formula & space group & case & method & specific surface energy [J/m^2] \\
\hline
Ni$_{3}$TeO$_{6}$ (nickel orthotellurate) & R3 & (0001) surface plane & r2SCAN+U & 0.99 \\